First-principles data

| Compound | System | Method | Remark | Binding constant expressed as log10 K at 25 °C |
|---|---|---|---|---|
| reaction of [Fe(H<sub>2</sub>O)<sub>6</sub>]³⁺ with CH<sub>3</sub>O<sub>3</sub>S⁻ in water to give [Fe(CH<sub>3</sub>O<sub>3</sub>S)(H<sub>2</sub>O)<sub>5</sub>]²⁺ and H<sub>2</sub>O | ligand, in any protonation state: methanesulfonate | ωB97M-V/C-PCM//B3LYP-D4 with no outer waters | the same calculation in ωB97M-V/SMD missed its lab check | 13.1 |